Relaxed structures from a DFT study of these cases:
- MoO2Cl2 adsorbed on a full inhibitor layer of butyltrihydroxysilane (bound by Si(nBu)(OH)3 → SiC4H11O3* + ½ H2; 5.2 per nm²) on bare Mo(110)
- the reaction [C4H11O3Si]H* + MoO2Cl2 → [C4H11O3Si]MoO2Cl* + HCl at a full inhibitor layer of butyltrihydroxysilane (bound by Si(nBu)(OH)3 → SiC4H11O3* + ½ H2; 5.2 per nm²) on bare Mo(110)
- the reaction MoO2Cl2 → MoO2Cl* + Cl* at a full inhibitor layer of butyltrihydroxysilane (bound by Si(nBu)(OH)3 → SiC4H11O3* + ½ H2; 5.2 per nm²) on bare Mo(110)
- MoO2Cl2 adsorbed on a full inhibitor layer of butyltrihydroxysilane (bound by Si(nBu)(OH)3 → SiC4H11O3* + ½ H2; 5.2 per nm²), less one molecule per cell, on bare Mo(110)
- the reaction [C4H10O3Si]H* + MoO2Cl2 → [C4H10O3Si]MoOCl2(OH)* at a full inhibitor layer of butyltrihydroxysilane (bound by Si(nBu)(OH)3 → SiC4H11O3* + ½ H2; 5.2 per nm²), less one molecule per cell, on bare Mo(110)
- the reaction MoO2Cl2 → MoO2Cl2* (between the inhibitors) at a full inhibitor layer of butyltrihydroxysilane (bound by Si(nBu)(OH)3 → SiC4H11O3* + ½ H2; 5.2 per nm²), less one molecule per cell, on bare Mo(110)

They can include metastable forms and reference structures, such as a clean host or a free molecule. Learned potentials proposed many of the starting structures, and made any amorphous part.

A slab (C28H77Mo88O21Si7), relaxed in r2SCAN+rVV10 with the first 44 atoms held:
221
Lattice="12.9631 0 0 -6.1003 11.8623 0 0 0 30" pbc="T T F"
Mo 6.482 0 6
Mo 9.15 0.539 6
Mo 11.819 1.078 6
Mo 1.525 1.618 6
Mo 4.194 2.157 6
Mo 6.863 2.696 6
Mo 9.532 3.235 6
Mo -0.762 3.774 6
Mo 1.906 4.314 6
Mo 4.575 4.853 6
Mo 7.244 5.392 6
Mo -3.05 5.931 6
Mo -0.381 6.47 6
Mo 2.288 7.01 6
Mo 4.957 7.549 6
Mo 7.625 8.088 6
Mo -2.669 8.627 6
Mo 0 9.166 6
Mo 2.669 9.706 6
Mo 5.338 10.245 6
Mo -4.957 10.784 6
Mo -2.288 11.323 6
Mo 0 0 8.223
Mo 2.669 0.539 8.223
Mo 5.338 1.078 8.223
Mo 8.007 1.618 8.223
Mo 10.676 2.157 8.223
Mo 0.381 2.696 8.223
Mo 3.05 3.235 8.223
Mo 5.719 3.774 8.223
Mo 8.388 4.314 8.223
Mo -1.906 4.853 8.223
Mo 0.763 5.392 8.223
Mo 3.431 5.931 8.223
Mo 6.1 6.47 8.223
Mo 8.769 7.01 8.223
Mo -1.525 7.549 8.223
Mo 1.144 8.088 8.223
Mo 3.813 8.627 8.223
Mo 6.482 9.166 8.223
Mo -3.813 9.706 8.223
Mo -1.144 10.245 8.223
Mo 1.525 10.784 8.223
Mo 4.194 11.323 8.223
Mo 4.203 2.159 10.443
Mo 6.869 2.695 10.445
Mo 1.909 4.305 10.448
Mo 7.245 5.393 10.442
Mo 4.954 7.543 10.433
Mo 7.622 8.085 10.436
Mo -2.677 8.633 10.444
Mo 5.34 10.252 10.44
Mo -4.964 10.784 10.447
Mo -2.29 11.319 10.442
Mo 6.49 -0.001 10.466
Mo 9.153 0.547 10.452
Mo 11.809 1.075 10.457
Mo 1.524 1.619 10.456
Mo 9.536 3.234 10.467
Mo -0.762 3.77 10.47
Mo 4.571 4.848 10.455
Mo -3.043 5.932 10.461
Mo -0.396 6.461 10.486
Mo 2.263 7.005 10.48
Mo -0.008 9.151 10.464
Mo 2.689 9.72 10.453
Mo 2.69 0.515 12.568
Mo 5.383 1.087 12.601
Mo 10.671 2.169 12.645
Mo 0.422 2.647 12.598
Mo 3.069 3.202 12.64
Mo 5.718 3.787 12.61
Mo 8.385 4.319 12.6
Mo 3.464 5.902 12.612
Mo 6.083 6.479 12.616
Mo 8.757 7.03 12.583
Mo 1.224 8.094 12.631
Mo 3.751 8.652 12.565
Mo 6.425 9.152 12.572
Mo -3.858 9.721 12.618
Mo -1.162 10.24 12.633
Mo 1.516 10.8 12.611
Mo 6.828 11.828 12.603
Mo 8.026 1.641 12.677
Mo -1.919 4.835 12.65
Mo 0.83 5.302 12.654
Mo -1.594 7.614 12.688
Mo 4.186 11.334 12.692
O 0.032 6.995 14.011
H 2.528 8.383 13.97
O -1.11 10.31 14.74
O 2.71 0.441 14.802
O 8.067 1.768 14.833
O 3.117 3.039 14.816
O -1.688 5.095 14.82
O 8.574 7.051 14.833
O 5.988 9.057 14.792
O -4.063 9.808 14.816
O 4.151 11.126 14.802
O 5.651 1.026 14.854
O 5.504 3.869 14.861
O 8.557 4.334 14.851
O 3.589 5.817 14.918
O 6.089 6.516 14.853
O 1.41 10.884 14.908
O 6.808 11.46 14.907
H 6.495 1.568 14.961
O 0.661 2.284 14.999
O 10.613 2.561 14.97
H 4.666 3.306 14.953
H 11.093 3.439 15.011
O 0.952 4.963 15.019
H 9.126 5.103 15.043
H 7.599 6.833 14.999
H 5.83 8.103 15.045
H -5.347 10.868 14.958
O -2.072 8.053 15.126
H -1.557 8.936 15.083
H -3.507 11.347 15.063
H -0.021 1.61 15.167
H 0.775 4.013 15.16
H 2.804 5.287 15.166
Si -0.4 5.966 15.238
H 2.284 11.236 15.177
Si 5.112 5.381 15.445
Si 5.495 10.521 15.409
Si -0.107 11.352 15.414
Si 2.243 1.872 15.458
Si 9.038 2.852 15.476
Si -3.65 8.392 15.479
H 0.583 8.547 16.315
H 1.804 7.329 16.521
C -0.212 6.641 16.956
C 0.881 7.72 16.97
H 9.754 5.133 17.131
C -0.383 11.435 17.245
C 2.257 1.792 17.311
C 9.037 3.091 17.322
C 5.13 5.21 17.293
H -1.153 7.044 17.338
C -4.015 8.337 17.298
C 5.629 10.461 17.258
H -1.475 11.54 17.319
H 11.652 0.761 17.438
H 7.857 8.255 17.404
H 6.099 1.677 17.517
H -1.969 3.979 17.544
H 6.698 10.305 17.462
H 1.763 0.867 17.641
H 3.301 1.709 17.645
H 8.001 3.293 17.617
H 2.024 3.931 17.6
H 4.362 4.467 17.557
H 6.087 4.747 17.566
H 0.076 5.811 17.615
H 1.961 10.16 17.618
H 0.527 3.031 17.697
H -3.613 7.395 17.691
H 5.12 9.589 17.68
H -3.812 10.455 17.691
H -0.153 10.48 17.726
H 9.332 2.173 17.84
C 9.952 4.251 17.752
H 4.009 6.995 17.773
H 7.461 0.661 17.939
H 5.748 7.183 17.896
H 3.196 8.964 17.936
H 4.071 11.81 17.893
C 6.368 0.728 18.001
C 1.587 2.997 17.981
C 5.163 11.737 17.961
C 4.924 6.488 18.103
C -3.502 9.502 18.141
H -2.406 9.511 18.127
C 2.252 9.364 18.306
C 1.198 8.266 18.358
H 0.276 8.641 18.82
H 8.144 6.017 18.933
H 1.543 7.449 19.004
C 9.829 4.67 19.218
H 2.436 9.811 19.286
H -2.383 5.445 19.415
C 5.595 11.798 19.421
H 4.852 0.752 19.517
C 5.946 0.773 19.465
C 1.692 2.981 19.501
H 7.694 4.416 19.514
H 6.689 11.721 19.467
H 11.614 2.09 19.581
C 8.449 5.197 19.59
C 4.849 6.239 19.606
C -3.987 9.452 19.585
H 7.879 9.465 19.589
H 6.063 2.912 19.748
H 2.751 2.962 19.787
H 1.445 5.113 19.808
H 3.959 5.635 19.823
H 1.257 2.048 19.879
H 10.082 3.825 19.866
H -0.062 4.201 19.878
H 5.709 5.633 19.908
H 5.207 10.919 19.948
H -3.694 8.493 20.027
H -3.723 11.566 19.992
H 0.19 11.721 19.963
C 11.241 1.211 20.113
H 10.15 1.278 20.134
H 7.558 2.061 20.141
C 0.999 4.173 20.145
C 6.467 2 20.197
H 3.954 8.138 20.162
H 5.716 8.123 20.225
C 4.82 7.526 20.42
C -3.45 10.6 20.427
H -2.36 10.566 20.483
H 8.429 5.57 20.616
H 11.599 1.269 21.143
H 1.066 4.142 21.234
H 6.186 1.997 21.252
H -3.84 10.573 21.447
H 4.781 7.325 21.492

A slab (C28Cl2H77Mo89O23Si7, net moment 0.5 μB), relaxed in r2SCAN+rVV10 with the first 44 atoms held:
226
Lattice="12.9631 0 0 -6.1003 11.8623 0 0 0 32.5" pbc="T T F"
Mo 6.482 0 6
Mo 9.15 0.539 6
Mo 11.819 1.078 6
Mo 1.525 1.618 6
Mo 4.194 2.157 6
Mo 6.863 2.696 6
Mo 9.532 3.235 6
Mo -0.762 3.774 6
Mo 1.906 4.314 6
Mo 4.575 4.853 6
Mo 7.244 5.392 6
Mo -3.05 5.931 6
Mo -0.381 6.47 6
Mo 2.288 7.01 6
Mo 4.957 7.549 6
Mo 7.625 8.088 6
Mo -2.669 8.627 6
Mo 0 9.166 6
Mo 2.669 9.706 6
Mo 5.338 10.245 6
Mo -4.957 10.784 6
Mo -2.288 11.323 6
Mo 0 0 8.223
Mo 2.669 0.539 8.223
Mo 5.338 1.078 8.223
Mo 8.007 1.618 8.223
Mo 10.676 2.157 8.223
Mo 0.381 2.696 8.223
Mo 3.05 3.235 8.223
Mo 5.719 3.774 8.223
Mo 8.388 4.314 8.223
Mo -1.906 4.853 8.223
Mo 0.763 5.392 8.223
Mo 3.431 5.931 8.223
Mo 6.1 6.47 8.223
Mo 8.769 7.01 8.223
Mo -1.525 7.549 8.223
Mo 1.144 8.088 8.223
Mo 3.813 8.627 8.223
Mo 6.482 9.166 8.223
Mo -3.813 9.706 8.223
Mo -1.144 10.245 8.223
Mo 1.525 10.784 8.223
Mo 4.194 11.323 8.223
Mo 4.204 2.159 10.442
Mo 6.869 2.696 10.445
Mo 1.909 4.304 10.446
Mo 7.244 5.392 10.441
Mo 4.953 7.543 10.433
Mo 7.621 8.085 10.436
Mo -2.678 8.633 10.444
Mo 5.341 10.254 10.44
Mo -4.964 10.784 10.445
Mo -2.289 11.32 10.441
Mo 6.491 0 10.466
Mo 9.154 0.547 10.451
Mo 11.808 1.076 10.456
Mo 1.524 1.619 10.454
Mo 9.534 3.233 10.465
Mo -0.762 3.771 10.469
Mo 4.571 4.849 10.456
Mo -3.043 5.933 10.461
Mo -0.396 6.46 10.481
Mo 2.261 7.004 10.481
Mo -0.009 9.151 10.465
Mo 2.691 9.721 10.451
Mo 2.691 0.513 12.565
Mo 5.384 1.086 12.604
Mo 10.67 2.168 12.646
Mo 0.423 2.644 12.6
Mo 3.07 3.2 12.643
Mo 5.715 3.786 12.611
Mo 8.388 4.319 12.601
Mo -1.922 4.833 12.649
Mo 3.462 5.898 12.614
Mo 6.086 6.477 12.622
Mo 8.752 7.027 12.584
Mo 1.223 8.094 12.626
Mo 3.753 8.653 12.564
Mo 6.425 9.151 12.573
Mo -3.859 9.72 12.617
Mo -1.159 10.242 12.635
Mo 1.521 10.806 12.612
Mo 6.831 11.827 12.605
Mo 8.026 1.642 12.683
Mo 0.836 5.299 12.66
Mo -1.605 7.625 12.695
Mo 4.19 11.333 12.699
O 0.025 6.97 13.972
H 2.527 8.37 13.959
O -1.1 10.312 14.73
O 2.702 0.447 14.788
O 5.649 1.014 14.847
O 8.071 1.774 14.814
O 3.108 3.032 14.799
O 8.552 4.327 14.837
O -1.685 5.095 14.797
O 6.093 6.508 14.834
O 8.581 7.051 14.829
O 5.985 9.063 14.785
O -4.051 9.794 14.796
O 4.175 11.126 14.794
O 5.502 3.875 14.856
O 3.598 5.815 14.898
H -5.331 10.87 14.942
O 1.412 10.895 14.879
O 6.823 11.458 14.872
H 6.481 1.567 14.966
O 0.657 2.295 14.96
O 10.608 2.565 14.956
H 4.67 3.309 14.958
H 11.085 3.443 15.009
O 0.951 4.967 14.99
H 7.607 6.838 15.002
H 9.078 5.115 15.066
O -2.061 8.043 15.067
H 5.838 8.116 15.06
H -1.541 8.925 15.061
H -3.493 11.361 15.07
H -0.049 1.67 15.191
H 0.789 4.018 15.158
H 2.807 5.311 15.177
Si -0.403 5.968 15.236
H 2.289 11.201 15.189
Si 5.518 10.532 15.426
Si -0.099 11.345 15.432
Si 2.232 1.876 15.461
Si 9.035 2.852 15.486
Si 5.117 5.386 15.46
Si -3.63 8.387 15.483
H 1.783 7.349 16.187
H 0.566 8.582 16.166
C 0.945 7.751 16.772
C -0.158 6.688 16.917
H 3.237 9.056 17.047
H 9.746 5.14 17.121
C 2.202 1.795 17.305
C 9.035 3.093 17.323
C 5.121 5.246 17.301
C -3.969 8.345 17.3
C 5.695 10.499 17.266
C -0.371 11.424 17.257
H -1.469 11.477 17.319
H -1.062 7.117 17.353
H 7.901 8.255 17.401
H 2.051 10.288 17.434
H 11.688 0.791 17.529
H 6.091 1.686 17.468
H -1.973 3.99 17.544
H 6.775 10.411 17.452
H 1.701 0.869 17.621
H 0.461 3.049 17.606
H 8 3.292 17.624
H 1.973 3.933 17.615
H 4.296 4.576 17.585
H 6.036 4.713 17.592
H 0.177 5.892 17.594
H 3.233 1.714 17.673
C 9.946 4.261 17.747
H 4.163 7.143 17.728
H -3.567 7.409 17.705
H 5.249 9.601 17.704
H -3.731 10.472 17.652
H 9.335 2.18 17.845
C 2.528 9.382 17.813
H -0.103 10.488 17.755
H 4.077 11.815 17.821
H 5.91 7.168 17.871
C 6.307 0.758 18.016
C 1.503 2.999 17.953
C 5.16 11.744 17.979
H 7.4 0.682 18.068
C 5.021 6.559 18.081
C 1.502 8.291 18.079
C -3.479 9.521 18.144
H -2.385 9.497 18.211
H 1.956 7.474 18.653
H 0.69 8.676 18.703
H 3.079 9.653 18.714
H 8.114 6.008 18.9
C 9.816 4.688 19.21
H 4.646 0.898 19.368
C 5.741 0.863 19.428
H -2.401 5.466 19.407
C 1.509 2.959 19.475
H 7.684 4.418 19.534
H 7.803 9.546 19.476
C 5.458 11.736 19.474
C 8.434 5.208 19.576
C 4.902 6.351 19.588
C -4.066 9.518 19.551
H 6.543 11.669 19.62
H 5.95 3.003 19.682
H -0.268 4.173 19.743
H 1.053 2.019 19.807
H 11.431 2.016 19.757
H 2.546 2.938 19.831
H 1.242 5.088 19.806
H 3.948 5.858 19.811
H 10.072 3.847 19.863
H 5.69 5.664 19.912
H 5.035 10.827 19.917
H -3.803 11.639 19.927
H -3.817 8.569 20.038
H -0.115 11.81 19.976
H 9.924 1.154 20.094
C 0.772 4.143 20.083
H 4.195 8.335 20.1
C 11.013 1.101 20.186
C 6.251 2.078 20.184
H 7.343 2.071 20.247
H 5.954 8.148 20.183
C 4.999 7.649 20.373
C -3.57 10.679 20.399
H -2.488 10.627 20.532
H 8.422 5.611 20.59
Cl -1.049 7.879 20.747
H 5.862 2.113 21.202
H 0.765 4.1 21.173
H 11.253 1.092 21.25
Cl 1.738 10.178 21.268
O 2.048 6.905 21.356
H 4.917 7.471 21.446
H -4.028 10.676 21.389
Mo 0.955 8.098 21.879
O 0.686 8.04 23.545

A slab (C28Cl2H77Mo89O23Si7), relaxed in r2SCAN+rVV10 with the first 44 atoms held:
226
Lattice="12.9631 0 0 -6.1003 11.8623 0 0 0 32.5" pbc="T T F"
Mo 6.482 0 6
Mo 9.15 0.539 6
Mo 11.819 1.078 6
Mo 1.525 1.618 6
Mo 4.194 2.157 6
Mo 6.863 2.696 6
Mo 9.532 3.235 6
Mo -0.762 3.774 6
Mo 1.906 4.314 6
Mo 4.575 4.853 6
Mo 7.244 5.392 6
Mo -3.05 5.931 6
Mo -0.381 6.47 6
Mo 2.288 7.01 6
Mo 4.957 7.549 6
Mo 7.625 8.088 6
Mo -2.669 8.627 6
Mo 0 9.166 6
Mo 2.669 9.706 6
Mo 5.338 10.245 6
Mo -4.957 10.784 6
Mo -2.288 11.323 6
Mo 0 0 8.223
Mo 2.669 0.539 8.223
Mo 5.338 1.078 8.223
Mo 8.007 1.618 8.223
Mo 10.676 2.157 8.223
Mo 0.381 2.696 8.223
Mo 3.05 3.235 8.223
Mo 5.719 3.774 8.223
Mo 8.388 4.314 8.223
Mo -1.906 4.853 8.223
Mo 0.763 5.392 8.223
Mo 3.431 5.931 8.223
Mo 6.1 6.47 8.223
Mo 8.769 7.01 8.223
Mo -1.525 7.549 8.223
Mo 1.144 8.088 8.223
Mo 3.813 8.627 8.223
Mo 6.482 9.166 8.223
Mo -3.813 9.706 8.223
Mo -1.144 10.245 8.223
Mo 1.525 10.784 8.223
Mo 4.194 11.323 8.223
Mo 11.831 1.1 10.415
Mo 1.538 1.626 10.423
Mo 4.192 2.154 10.442
Mo 6.857 2.694 10.432
Mo -0.764 3.774 10.429
Mo 4.953 7.551 10.443
Mo 7.623 8.083 10.449
Mo -2.676 8.628 10.445
Mo -4.953 10.784 10.425
Mo -2.293 11.303 10.433
Mo 9.137 0.528 10.468
Mo 9.533 3.241 10.457
Mo 1.914 4.324 10.454
Mo 4.595 4.867 10.468
Mo 7.25 5.396 10.455
Mo -3.042 5.942 10.459
Mo -0.385 6.467 10.469
Mo 2.294 7.006 10.464
Mo 0.007 9.153 10.485
Mo 2.672 9.696 10.502
Mo 5.326 10.249 10.474
Mo 0.375 11.838 10.469
Mo -0.003 0.071 12.526
Mo 2.613 0.515 12.647
Mo 5.309 1.08 12.551
Mo 7.989 1.641 12.566
Mo 10.653 2.202 12.622
Mo 0.389 2.68 12.6
Mo 3.042 3.215 12.573
Mo 5.71 3.77 12.636
Mo 8.368 4.319 12.599
Mo -1.906 4.826 12.635
Mo 0.755 5.336 12.589
Mo 8.783 7.021 12.639
Mo 6.466 9.164 12.597
Mo -3.859 9.687 12.633
Mo -1.202 10.195 12.628
Mo 4.262 11.433 12.61
Mo 3.539 5.937 12.66
Mo 6.137 6.517 12.666
Mo -1.514 7.514 12.712
Mo 1.115 8.089 12.713
Mo 3.761 8.687 12.678
Mo 1.461 10.815 12.787
H 1.949 6.533 13.416
O 3.42 10.28 14.06
O 11.782 0.029 14.224
O 2.433 0.569 14.671
O 6.286 6.383 14.741
O -1.389 7.28 14.708
O -1.394 10.322 14.699
O 5.282 1.067 14.768
O 7.955 1.668 14.803
O 3.036 3.142 14.789
O 5.534 3.737 14.791
O -1.88 4.756 14.777
O 0.579 2.553 14.871
O 8.465 4.213 14.898
O 0.586 5.263 14.902
O 3.772 5.673 14.923
O 8.665 7.065 14.945
O 0.974 8.043 14.873
O 6.19 9.446 14.851
O -3.784 9.628 14.88
O 1.072 11.134 14.939
O 10.475 2.412 14.953
H 4.016 3.235 14.979
H 10.975 3.312 15.001
H 9.149 4.904 15.039
H 7.685 6.742 15.015
H -2.832 10.017 14.958
H 7.854 0.713 15.07
H 5.645 1.925 15.076
H 0.497 3.509 15.091
H 5.638 8.724 15.215
Mo 2.082 9.348 15.182
H 1.4 5.648 15.258
H 3.623 6.579 15.284
Si 2.063 1.944 15.401
Si 5.354 5.235 15.4
Si -0.925 5.902 15.404
Si -0.512 11.427 15.444
Si 8.961 2.742 15.511
Si 5.989 10.988 15.538
H -4.77 11.262 15.659
Si -3.953 8.356 15.955
H -1.799 8.246 16.125
O -5.555 11.356 16.23
Cl 3.923 8.186 16.282
H 3.73 11.307 16.527
H 11.034 0.67 16.822
O -2.54 8.323 16.758
C 4.766 11.443 16.844
H 6.77 8.545 17.077
C 2.159 1.811 17.248
C 5.549 5.324 17.245
C -0.8 5.875 17.25
C -0.97 11.525 17.224
H -2.048 11.73 17.19
C 8.742 2.728 17.335
H 2.179 0.736 17.445
H 1.281 6.518 17.407
C 7.798 8.318 17.363
H 7.674 2.916 17.507
H -0.634 4.823 17.519
H 6.544 4.925 17.487
H 5.603 6.391 17.486
Cl 1.704 9.872 17.506
H 0.063 2.246 17.616
H 3.126 2.199 17.586
H 9.458 4.75 17.636
H 7.794 7.249 17.626
H 5.665 1.712 17.676
H 8.935 1.723 17.723
H -1.758 6.16 17.687
H 0.114 7.789 17.656
H -0.869 10.531 17.665
H 3.487 4.949 17.805
C 0.305 6.735 17.866
H 6.916 0.534 18.047
H 10.64 3.511 18.001
C 5.835 0.704 18.084
C 1.036 2.417 18.095
H 4.558 3.582 18.057
C 9.576 3.759 18.095
C 4.497 4.673 18.141
H 1.162 3.505 18.17
H 4.646 9.901 18.344
C 4.965 10.945 18.271
H -4.839 10.196 18.355
H 6.029 10.974 18.523
C 8.193 9.133 18.602
H -3.722 8.94 18.852
H 3.127 11.73 19.055
H 10.601 0.958 19.202
C 4.195 11.771 19.295
H 0.787 0.733 19.389
C 0.422 6.531 19.372
C 5.39 0.671 19.541
C 1.013 1.801 19.493
H 2.484 7.19 19.493
H 6.264 8.863 19.527
H 4.323 0.916 19.6
C 9.21 3.86 19.57
C 4.656 5.069 19.605
H 0.586 5.464 19.567
H 8.149 4.123 19.653
H 4.56 6.157 19.687
H -2.989 5.866 19.84
H 7.523 6.659 19.75
H -0.538 6.776 19.839
C 7.317 8.826 19.82
H 2.019 1.858 19.922
H 5.677 4.835 19.93
H 1.319 8.419 19.947
H -0.612 11.505 19.908
H -0.99 2.448 20.013
H 6.148 2.639 20.045
H 9.313 2.873 20.036
C 1.535 7.352 20.01
H 2.627 4.595 20.195
H -1.848 4.604 20.286
C 10.061 4.883 20.307
H 7.26 1.322 20.411
C 6.205 1.612 20.414
C 0.018 2.456 20.436
H 3.786 3.297 20.494
C 3.65 4.381 20.515
C 7.618 7.481 20.465
H 0.287 3.497 20.631
H 7.453 9.617 20.566
C 4.418 11.296 20.723
H 4.09 10.26 20.842
H 8.634 7.459 20.863
H 5.477 11.34 20.989
H 1.671 7.09 21.061
H 6.931 7.272 21.289
H 9.967 0.043 21.442
H 5.86 1.612 21.45
H -0.025 1.94 21.397
H 9.757 4.983 21.35
H 3.75 4.71 21.551

A slab (C28Cl2H77Mo89O23Si7), relaxed in r2SCAN+rVV10 with the first 44 atoms held:
226
Lattice="12.9631 0 0 -6.1003 11.8623 0 0 0 32.5" pbc="T T F"
Mo 6.482 0 6
Mo 9.15 0.539 6
Mo 11.819 1.078 6
Mo 1.525 1.618 6
Mo 4.194 2.157 6
Mo 6.863 2.696 6
Mo 9.532 3.235 6
Mo -0.762 3.774 6
Mo 1.906 4.314 6
Mo 4.575 4.853 6
Mo 7.244 5.392 6
Mo -3.05 5.931 6
Mo -0.381 6.47 6
Mo 2.288 7.01 6
Mo 4.957 7.549 6
Mo 7.625 8.088 6
Mo -2.669 8.627 6
Mo 0 9.166 6
Mo 2.669 9.706 6
Mo 5.338 10.245 6
Mo -4.957 10.784 6
Mo -2.288 11.323 6
Mo 0 0 8.223
Mo 2.669 0.539 8.223
Mo 5.338 1.078 8.223
Mo 8.007 1.618 8.223
Mo 10.676 2.157 8.223
Mo 0.381 2.696 8.223
Mo 3.05 3.235 8.223
Mo 5.719 3.774 8.223
Mo 8.388 4.314 8.223
Mo -1.906 4.853 8.223
Mo 0.763 5.392 8.223
Mo 3.431 5.931 8.223
Mo 6.1 6.47 8.223
Mo 8.769 7.01 8.223
Mo -1.525 7.549 8.223
Mo 1.144 8.088 8.223
Mo 3.813 8.627 8.223
Mo 6.482 9.166 8.223
Mo -3.813 9.706 8.223
Mo -1.144 10.245 8.223
Mo 1.525 10.784 8.223
Mo 4.194 11.323 8.223
Mo 11.81 1.086 10.449
Mo 1.532 1.622 10.432
Mo -0.76 3.779 10.43
Mo 1.916 4.31 10.432
Mo -3.037 5.959 10.426
Mo 4.957 7.554 10.44
Mo 7.627 8.081 10.448
Mo -0.01 9.156 10.449
Mo -4.956 10.787 10.428
Mo -2.295 11.308 10.448
Mo 0.36 11.855 10.443
Mo 9.145 0.537 10.458
Mo 4.2 2.142 10.455
Mo 6.85 2.687 10.455
Mo 9.538 3.248 10.465
Mo 4.589 4.85 10.476
Mo 7.251 5.388 10.469
Mo -0.376 6.471 10.474
Mo 2.302 7.012 10.463
Mo -2.677 8.63 10.454
Mo 2.654 9.724 10.479
Mo 5.332 10.232 10.451
Mo 12.932 0.058 12.536
Mo 8.436 4.347 12.546
Mo 5.315 1.031 12.597
Mo 7.956 1.643 12.586
Mo 10.697 2.238 12.609
Mo 0.381 2.678 12.618
Mo 3.058 3.232 12.563
Mo 0.83 5.284 12.584
Mo 3.451 5.945 12.625
Mo 6.12 6.503 12.643
Mo 6.475 9.199 12.612
Mo -3.865 9.692 12.607
Mo 1.502 10.789 12.626
Mo 2.604 0.546 12.672
Mo 5.648 3.795 12.715
Mo -1.949 4.806 12.669
Mo 8.754 7.008 12.671
Mo -1.568 7.54 12.694
Mo 3.854 8.652 12.687
Mo -1.178 10.228 12.667
Mo 4.237 11.365 12.674
Mo 1.205 8.124 12.771
H 0.038 6.793 13.166
O 7.877 3.065 14.169
O 11.744 0 14.263
Cl 8.773 0.065 14.603
O 2.545 0.687 14.697
O 3.007 3.273 14.743
O -1.672 4.725 14.672
O -1.393 7.294 14.739
O 3.917 8.572 14.722
O -1.526 10.345 14.68
O 5.347 3.913 14.802
O 6.19 6.47 14.756
O 1.179 7.942 14.798
Mo 2.232 9.426 14.838
O -3.862 9.629 14.818
O 5.446 0.905 14.944
O 0.565 2.581 14.875
H 4.016 3.411 14.933
O 0.701 5.356 14.915
O 3.643 5.987 14.919
O 8.532 7.112 14.904
O 6.292 9.434 14.885
H -2.896 9.992 14.907
H 7.525 6.795 14.986
H 3.648 6.981 15.044
H 5.455 8.906 15.015
O 10.247 2.524 15.095
H 10.876 3.304 15.114
H 0.437 3.525 15.114
H 1.484 5.849 15.219
H 5.788 1.72 15.34
Si 2.09 2.067 15.392
Si 5.168 5.41 15.428
Si -0.852 5.917 15.395
H 9.075 5.402 15.476
H -4.639 11.458 15.48
Si 8.762 3.14 15.559
Si 6.125 10.985 15.556
Si -0.82 11.3 15.748
Si -4.08 8.389 15.924
H -1.953 8.095 16.011
O 0.676 10.636 15.98
O 8.836 4.678 16.075
O -5.396 11.458 16.098
O -2.654 8.29 16.683
H 4.011 11.236 16.834
H 6.891 2.452 16.927
H 0.968 10.293 16.862
C 7.978 2.306 17.029
H 8.148 1.226 17.062
H 6.664 8.521 17.084
C 5.069 11.123 17.068
C 2.299 2.068 17.223
C -0.983 5.824 17.234
C 5.25 5.293 17.275
H -2.706 11.569 17.256
H 3.387 2.005 17.368
C 7.709 8.393 17.36
Cl 2.468 9.103 17.399
C -1.658 11.286 17.385
H 11.48 1.373 17.453
H -0.764 4.787 17.523
H 6.316 5.268 17.54
H -2.044 5.979 17.454
H 1.893 1.131 17.615
H 2.053 4.199 17.621
H 4.856 4.306 17.561
H -0.187 7.802 17.634
H -1.692 10.212 17.616
H 5.124 10.181 17.626
H 4.837 7.376 17.724
H 7.794 7.356 17.725
H 3.45 6.341 17.852
H 0.938 6.515 17.938
C 11.627 0.416 17.973
C -0.117 6.79 18.045
H 0.673 3.206 18.076
C 1.769 3.232 18.059
C 4.524 6.383 18.064
H 12.702 0.338 18.16
H -4.948 10.379 18.151
C 8.414 2.967 18.35
H 8.333 4.052 18.255
H 5.096 1.252 18.366
H 9.476 2.762 18.526
C 8.105 9.345 18.496
C 5.067 0.173 18.561
H -3.805 9.194 18.746
H 0.012 11.732 18.695
H 9.832 0.57 19.161
C 10.909 0.444 19.317
H 6.537 2.706 19.34
H -2.647 7.005 19.305
H 3.4 3.206 19.444
H -1.805 8.539 19.433
C 2.306 3.143 19.485
C -0.485 6.833 19.527
H 6.204 9.283 19.494
C 7.597 2.523 19.554
C 4.747 6.281 19.567
H 3.247 0.175 19.694
H 7.695 1.441 19.697
H 11.316 2.531 19.776
H 5.82 6.37 19.773
C -1.818 7.513 19.804
C 7.263 9.162 19.75
H 4.929 11.332 19.805
H 2.08 2.146 19.881
H 4.457 5.279 19.907
H -0.506 5.813 19.922
C -1.8 11.781 19.855
H 1.903 5.204 20.014
H 4.265 8.343 20.038
H 0.306 7.36 20.072
H 7.372 8.135 20.117
H -1.786 10.706 20.064
C 11.449 1.542 20.225
H 2.903 7.25 20.17
C 3.977 7.337 20.349
H -0.443 1.407 20.399
C 1.756 4.202 20.422
H -5.41 11.176 20.491
H 0.685 4.061 20.579
H 7.845 4.337 20.711
C 7.986 3.259 20.828
C 7.645 10.146 20.847
H 4.811 1.762 20.881
H -2.036 7.538 20.874
C 4.846 0.683 21.052
H 9.036 3.088 21.075
H 5.887 0.415 21.248
H 10.954 1.548 21.198
H -4.281 9.998 21.159
H 2.243 4.165 21.399
H 4.152 7.248 21.423
H 7.384 2.934 21.678
H 7.009 10.041 21.728
H 4.27 0.47 21.954
